r2SCAN+rVV10 run on monoclinic InAl2Br8 (C2/m) finished: calculated lowest direct bandgap = 0.52 eV
DFT (r2SCAN) run on monoclinic Cs2TlPb2F7 (C2/m) finished: Cs 5p orbital occupancy per atom = 5.9, VBM-referenced center of mass of the occupied Cs 5p partial DOS = -7.38 eV, Tl 6s orbital occupancy per atom = 1.9, VBM-referenced center of mass of the occupied Tl 6s partial DOS = -3.74 eV, Tl 6p orbital occupancy per atom = 0.4, VBM-referenced center of mass of the occupied Tl 6p partial DOS = -3.78 eV
r2SCAN+rVV10 run on monoclinic SrSbF (P21/m) finished: V/N = 25 Å3/atom
DFT (r2SCAN) run on tetragonal LaIrSiN (P4/nmm) finished: unscreened Drude plasma frequency ħω_p = 3.82 eV, lowest unscreened intraband plasma energy over electric-field directions = 3.73 eV, lowest plasmon energy = 1.03 eV, threshold photon energy ħω_ib for interband absorption = 1.23 eV, width Δ(ħω) of the transparency band above the plasmon = 0.20 eV, solar absorptance of an opaque sample = 64 %
DFT (r2SCAN) run on rhombohedral Ba2PdGaAl6 (R-3m) finished: PDOS(E_F) of barium 5d orbitals per eV per atom of Ba = 0.34, PDOS(E_F) of palladium 4d orbitals per eV per atom of Pd = 0.084, PDOS(E_F) of gallium 4s orbitals per eV per atom of Ga = 0.048, PDOS(E_F) of gallium 4p orbitals per eV per atom of Ga = 0.16, PDOS(E_F) of aluminum 3p orbitals per eV per atom of Al = 0.21
DFT (r2SCAN) run on trigonal Sc2Ir3Ga (P-3m1) finished: average Sc Bader charge = 1.62 e, average Ir Bader charge = -1.29 e, average Ga Bader charge = 0.65 e
DFT (r2SCAN) run on rhombohedral Pd3PtCu3 (R-3) finished: avg. Im ε_inter for λ from 800 to 2500 nm = 54
DFT (r2SCAN) run on rhombohedral BaAu6Si (R-3m) (remark: metallic, and in good metals electrons carry most of the heat) finished: Pugh's ratio B/G = 5.26, speed of longitudinal sound waves = 3.02 km/s, transverse acoustic velocity = 1.18 km/s, average sound speed v_avg = 1.33 km/s, T_D = 141 K, minimum lattice thermal conductivity κ_min = 0.38 W m-1 K-1
DFT (r2SCAN) run on ScHf4In5 (P4/mmm) finished: In 5p orbital occupancy per atom = 2.3, In 5p-band center vs. E_F (occupied states) = -3.06 eV
r2SCAN+U run on CuCoAlO4 (P41) finished: ⟨V_Bader⟩(Cu) = 10.5 Å3, ⟨V_Bader⟩(Co) = 7.3 Å3, ⟨V_Bader⟩(Al) = 3.2 Å3, ⟨V_Bader⟩(O) = 11.2 Å3
DFT (r2SCAN) run on tetragonal Ti5CoZn4 (P4/mmm) finished: R(450 nm) = 50 %, R(550 nm) = 50 %, R(633 nm) = 52 %, R(650 nm) = 53 %
DFT (r2SCAN) run on monoclinic Ca5P8 (C2/m) finished: m_h* along a = 0.48 m₀, effective mass of holes in the b direction = 0.64 m₀, out-of-plane hole effective mass (⊥ ab) = 3.0 m₀
hybrid DFT (HSE06) run on SrNiF5 (C2/c) finished: calculated lowest direct bandgap = 3.72 eV
DFT (r2SCAN) run on tetragonal AgIn4Sn4 (I-42m) finished: avg. Im ε_inter for λ from 800 to 2500 nm = 62
DFT (r2SCAN) run on hexagonal Sc2MnAl3 (P63/mmc) finished: product of resistivity and electron mean free path along the least favourable axis = 28.4 ×10⁻¹⁶ Ω m², spin polarization P of the electric current = 26 %
DFT (r2SCAN) run on monoclinic BaMoO3(SeO3) (P21/c) finished: m_h* along a = 1.7 m₀, effective mass of holes in the b direction = 9.2 m₀, out-of-plane hole effective mass (⊥ ab) = 38 m₀
r2SCAN+rVV10 run on triclinic Nd(NH2SO3)3·2H2O (P-1) finished: second-order elastic constant C11 = 64.7 GPa, second-order elastic constant C12 = 10.2 GPa, second-order elastic constant C13 = 21.0 GPa, second-order elastic constant C22 = 40.3 GPa, second-order elastic constant C23 = 23.2 GPa, second-order elastic constant C33 = 71.8 GPa
DFT (r2SCAN) run on rhombohedral CaHf4N5 (R-3m) finished: σ_abs/V for a small spherical nanoparticle in water at λ = 400–700 nm = 52 μm²/μm³, σ_abs/V for a small spherical nanoparticle in water at λ = 700–1350 nm = 2.4 μm²/μm³
DFT (r2SCAN) run on triclinic BaBi7Ti6O24 (P1) finished: magnetic polarization J = 0.023 T
DFT (r2SCAN) run on orthorhombic HfRhIrCu (Pmmm) finished: D(E_F) with spin-orbit interaction = 0.92 per eV per atom, cohesion energy calculated with SO coupling = 6.06 eV atom⁻¹
DFT (r2SCAN) run on orthorhombic SrNbO3 finished: N(E_F) = 0.26 per eV per atom
DFT (r2SCAN) run on monoclinic CaSn(AsO4)2 (C2/m) finished: average electron effective mass = 0.47 m₀
DFT (r2SCAN) run on Lu2Cu2In (P4/mbm) finished: R(450 nm) = 46 %, R(550 nm) = 56 %, R(633 nm) = 62 %, R(650 nm) = 62 %
r2SCAN+rVV10 run on trigonal BaSrAu2Sb2 (P-3m1) finished: Sb 5p orbital occupancy per atom = 4.4, Sb 5p-band center vs. E_F (occupied states) = -2.99 eV